First-principles data

We ran PET-MAD-S 1.6 (machine-learned potential) on GaAl3B2N6 in P3m1 (remark: without LO-TO splitting) and found that its maximum zone-center phonon frequency (no LO-TO splitting) is 1190 cm⁻¹.

We ran PBE on cubic NbW in #221 (remark: without LO-TO splitting) and found that its maximum zone-center phonon frequency (no LO-TO splitting) is 228 cm⁻¹.